Simulation summary

TiRu2Si (Fm-3m), (110) surface, 14.7 Å film by DFT-r2SCAN → ⟨d$_{NN}$⟩ 2.545 Å, geometric slab thickness excluding atomic radii 12.74 Å, minimum interatomic distance 2.468 Å
Ag$_{4}$In$_{4}$Se$_{3}$S$_{5}$ (P1) by DFT-HSE06 → V/N 26.0 A^3/atom
germanium monosulfide (Imma) by HSE06+D3 → computed band gap E$_{g}$ 0.81 eV [measured: GeS (Pnma): band gap 1.65 eV]
VPd5 (Cmmm), (100) surface, 5.8 Å film by DFT-r2SCAN → vacuum work function 4.78 eV
Co$_{4}$Pt$_{5}$Ni$_{4}$ (P$\bar{1}$), Ga dopant on a Co site, 1 in 8 by DFT-HSE06 → electronic DOS in a window of about ±0.4 eV centered on the Fermi energy 0.296 states/eV per atom, spin polarisation in the vicinity of the Fermi level -15.23 %, total spin moment m$_{s}$ of the cell 25.45 μ_B, maximum spin magnetic moment on a single atom 2.427 μ_B
trimolybdenum phosphide (C2), S dopant on a P site, 1 in 8 by DFT-r2SCAN → energy of substitution 1.04 eV
Nb4VTl (Amm2) by r2SCAN-L → electronic DOS in a window of about ±0.4 eV centered on the Fermi energy 0.942 states/eV per atom
Mg3ZnGa4 (Immm), (100) surface, 4.5 Å film by DFT-r2SCAN → ⟨d$_{NN}$⟩ 2.648 Å, geometric slab thickness excluding atomic radii 3.064 Å, minimum interatomic distance 2.548 Å
calcium orthovanadate (R$\bar{3}$m) by DFT-HSE06 → median optical transition energy E$_{med}$ 9.358 eV
LaAuZn$_{2}$In (I$\bar{4}$m2), (1 0 0) surface plane, 8.7 Å film by r2SCAN+D4+SOC → vacuum work function 3.81 eV
ScBi$_{3}$S$_{6}$ (P2$_{1}$/m), (0 1 0) surface plane, 7.7 Å film by HSEsol+SOC → conduction band minimum below the vacuum level 4.43 eV
Sc$_{3}$Te$_{4}$ (Cmmm), Cl dopant on a Te site (5-fold site), 1 in 16 by DFT (LDA) (remark: doubtful: it includes the strain energy of another functional's geometry) → energy of substitution -0.44 eV
Mg2Cd3SSe4 (Cm) by M06-SX → computed band gap E$_{g}$ 2.13 eV
D019 Ti3In (P63/mmc), Ga substituting for In, 1 in 6 by optPBE-vdW → energy of substitution -0.65 eV
HfZrV$_{2}$Se$_{8}$ (C2/m), isolated sheet, 1 layer by DFT (LDA) → vacuum work function 5.61 eV
YAgS$_{2}$ (C2/m), neutral Y monovacancy, 32-atom cell, from the pure elements by DFT-r2SCAN → E$_{form}$ 9.03 eV
MnCo2Pt5 (Fmm2) by MACE-MPA-0 (machine-learned potential) → incompressibility 212 GPa
Nb$_{2}$TaMo$_{6}$ (C2/m) by DFT-PBEsol → enthalpy of formation -0.10 eV/atom
SrCaAu2Ga2 (P-3m1), (11-20) surface, 4.6 Å film by DFT-HSE06 → computed band gap E$_{g}$ 0.00 eV
Mg$_{3}$VRh$_{4}$ (P4/mmm), (1 1 0) surface plane, 4.3 Å film by DFT-HSE06 → vacuum work function 3.84 eV
La$_{2}$PtPd$_{2}$ (Immm) by r2SCAN+SOC (remark: doubtful: it includes the strain energy of another functional's geometry) → enthalpy of formation -0.94 eV/atom
CsNa$_{2}$TaS$_{4}$ (I$\bar{4}$2m) by DFT-r2SCAN → electron band mass 1.08 m_0
rutile VO2 (P42/mnm), Pb substituting for V, 1 in 8 by vdW-DF-cx → electronic DOS in a window of about ±0.4 eV centered on the Fermi energy 0.477 states/eV per atom, spin polarisation in the vicinity of the Fermi level 69.54 %, total spin moment m$_{s}$ of the cell 6.731 μ_B, maximum spin magnetic moment on a single atom 1.080 μ_B
Ti$_{12}$Cu$_{3}$Ni (I4/mmm) by PET-OMat-S (machine-learned potential) → V/N 15.7 A^3/atom